Task: estimate the r2SCAN+rVV10 result for the etch step (*Si)2(*SiBr)SiBr + Br2(g) → (*Si)2SiBr2 + *SiBr2 (Br2 breaking the Si-Si dimer bond) on Si(100)-(2×1), with one Br on each dimer atom (1.18 nm² cell) (remark: a ligand bridges two atoms, which the equation doesn't show).
Answer: ZPE correction to the reaction energy (separated reactants → product) 0.02 eV

Q: What does r2SCAN+rVV10 give for the reaction SiH2(g) + H* → SiH3* (insertion in a surface bond) at a surface Ge atom next to Ge on H-covered Si(001)-2×1 (2.36 nm² cell) (remark: a structure isn't fully relaxed)?
A: The ZPE correction to the reaction energy, separated reactants → product is 0.16 eV.